(2×1)-reconstructed Si(100) surface with each dimer atom capped by one F, surface Si atom (bonded to F and 3 Si, and to N of the adsorbate; 1.3 Å below the adsorbate-free surface's top heavy atom) beside intact adsorbed HNMe2, surface concentration Γ = 0.85 nm⁻² by PBEsol ΔSCF on r2SCAN+rVV10 geometries → BE(Si 2p3/2) relative to E_vac of the surface prior to adsorption (single-line experimental calibration) 106.84 eV, Si 2p3/2 CLS relative to the substrate component 1.21 eV